With r2SCAN-D4//PBE0-D3(BJ), we obtain for the gas-phase reaction SiEt4 + NH3 → SiEt3(NH2) + C2H6 a ΔH_rxn at 298 K of -60.2 kJ mol⁻¹.
With HSE06, we obtain for amorphous InGaZnO₄ with one O atom replaced by F (O site with Ga–O = 1.82 Å and In–O = 2.10, 2.11 Å before defect formation) (remark: a learned potential made the glass; not checked against measurements; one site in one model) an incorporation energy of ½F₂ into the O vacancy (initial charge 0, final charge +1, Fermi energy at the CBM, negative if exothermic) of -4.69 eV and an incorporation energy of ½F₂ into the O vacancy (initial charge +2, final charge +1, Fermi energy at the CBM, negative if exothermic) of -4.96 eV.
Calculations on SiMe3(NHSiMe3) adsorbed on amorphous SiO2 with 2.1 OSiMe3 and 2.1 OH per nm² (not dissociated, surface concentration 0.69E14 cm-2) with r2SCAN+rVV10 (remark: one small patch, and a learned potential made the glass; the surface is metastable, as it has a lower form) yield a surface deformation energy of 0.13 eV, a distortion energy of the adsorbate, E_dist,ads of 0.04 eV, an adsorbate-surface interaction energy E_int at the adsorbed geometry of -0.93 eV and a nonlocal correlation contribution to the adsorption energy (dispersion) of -0.62 eV.
With r2SCAN ΔSCF on r2SCAN+rVV10 geometries, we obtain for an O atom (bonded to C, and to Al of the surface) of intact adsorbed tBuCOOH on amorphous Al2O3 with 7.2 OH per nm² (coverage 0.90 per nm²) (remark: not checked against measurements; one small patch, and a learned potential made the glass; the surface is metastable, as it has a lower form) a core-level O 1s binding-energy shift (relative to O bonded to C in gaseous tBuCOOH) of 0.47 eV, an initial-state part of the O 1s shift (relative to O bonded to C in gaseous tBuCOOH) of 1.54 eV and a final-state (screening) part of the O 1s shift (relative to O bonded to C in gaseous tBuCOOH) of -1.07 eV.